First-principles data

NbRh3Sn2 [Imma, orthorhombic]; r²SCAN; calculated band gap: 0.0 eV